First-principles data

- TaS2IBr (P-1): r²SCAN+D3(BJ)-ATM electron effective mass m* 1.21 mₑ